Calculated properties

* Y3PdSi3 (space group No. 12): r2SCAN meta-GGA modulus of elasticity in shear 65.7 GPa, elastic modulus 162 GPa, negative ratio of transverse to axial strain 0.23, ρ_calc 5.30 g cm⁻³, B 101 GPa, elastic anisotropy index Aᵁ 0.10
* AgGa (space group No. 187): r2SCAN meta-GGA N_4d(E_F) of Ag in states/(eV·Ag atom) 0.055, N_4s(E_F) of Ga in states/(eV·Ga atom) 0.10, N_4p(E_F) of Ga in states/(eV·Ga atom) 0.28
* BaPtBi (space group No. 74): r2SCAN+rVV10 N(E_F) including spin-orbit coupling 0.46 per eV per atom
* CoNi2PdN (space group No. 123): r2SCAN meta-GGA average QTAIM atomic volume of Co 9.7 Å3, average QTAIM atomic volume of Ni 9.9 Å3, average QTAIM atomic volume of Pd 16.5 Å3, average QTAIM atomic volume of N 7.9 Å3
* BeFe2Br8 (space group No. 1): r2SCAN+U+rVV10 m_e* at 9° from the (100) plane normal 38 m_0
* Ca6IrZn (space group No. 38): r2SCAN meta-GGA zz component of the Zn electric-field-gradient tensor in its principal axis system 1.73 ×10²¹ V/m², EFG asymmetry parameter η at the Zn site 0.51, Zn quadrupolar coupling constant C_Q (absolute value) 5.10 MHz, highest pure quadrupole resonance frequency of zinc 1.46 MHz
* BaCr2Nb2O11 (space group C2): HSE06 hybrid DFT calculated E_g^dir 2.24 eV
* Zn2MnF6 (space group No. 146): r2SCAN+U VBM offset between the two spin channels 1.96 eV, fully spin-polarised energy range at the bottom of the conduction band 0.33 eV
* Ba2CaSi2O6 (space group No. 166): r2SCAN meta-GGA Ba 5p orbital occupancy per atom 5.9, VBM-referenced center of mass of the occupied Ba 5p partial DOS -12.49 eV, Si 3p orbital occupancy per atom 1.3, VBM-referenced center of mass of the occupied Si 3p partial DOS -4.05 eV, O 2p orbital occupancy per atom 5.2, VBM-referenced center of mass of the occupied O 2p partial DOS -3.09 eV
* Sr2NiZn2 (space group No. 12): r2SCAN meta-GGA CIELAB lightness L* 82, a* (CIELAB colour) 0.00, yellowness (b*) 0.00, C*_ab 0.00
* KTcCl3 (space group No. 15): r2SCAN+rVV10 single-crystal elastic constant C44 11.6 GPa, single-crystal elastic constant C55 13.1 GPa, single-crystal elastic constant C66 11.7 GPa, single-crystal elastic constant C15 0.1 GPa, single-crystal elastic constant C25 9.3 GPa, single-crystal elastic constant C35 8.5 GPa
* Ca9Bi3N2 (space group No. 164): r2SCAN+rVV10 bare Drude plasma energy 2.13 eV, minimum Drude plasma frequency over polarization directions 1.94 eV, lowest plasmon frequency 12.17 eV, solar-weighted absorptance of an optically thick sample 68 %, daylight transmittance of a 10 nm film 70 %, hyperbolic bandwidth 0.00 eV